According to rVV10, Ta4TeSe7 (P3m1) (remark: doubtful: the cell and its end members may not have kept one structure) has an energy of mixing ΔE_mix (reference states: TaSe2 and TaTe2, both in space group P-3m1) of 5.745 meV per atom.
According to DFT-LDA, Ta4Te5Se3 (Cm) (remark: doubtful: it includes the strain energy of another functional's geometry) has an energy of mixing ΔE_mix (reference states: TaSe2 and TaTe2, both in space group P-3m1) of 8.460 meV per atom.